Calculations on a hydroxyl's H at an O vacancy holding two H (charge +2) in a-InGaZnO$_4$ model prepared by cooling at 270 K/ps with HSE06 on r2SCAN geometries (remark: such values missed their lab check, which had only other elements; a learned potential made the glass; some sites include a lasting rearrangement of the glass) yield an absolute ²H quadrupole coupling constant C_Q, averaged over 8 sites of 0.252 MHz, a lowest absolute value of C_Q(²H) across 8 sites of 0.221 MHz, a max. absolute ²H QCC (C_Q, 8 sites) of 0.268 MHz and a 1σ width of the distribution of ²H quadrupolar coupling (C_Q) magnitudes over 8 sites of 0.019 MHz.
Calculations on a hydroxyl's H at interstitial H (charge +1) in amorphous Ga-Zn-O with Ga:Zn = 1:1 with HSE06 on r2SCAN geometries (remark: such values missed their lab check, which had only other elements; a learned potential made the glass; some sites include a lasting rearrangement of the glass) yield an absolute ²H quadrupole coupling constant C_Q, averaged over 7 sites of 0.214 MHz, a lowest absolute value of C_Q(²H) across 7 sites of 0.121 MHz, a max. absolute ²H QCC (C_Q, 7 sites) of 0.289 MHz and a 1σ width of the distribution of ²H quadrupolar coupling (C_Q) magnitudes over 7 sites of 0.067 MHz.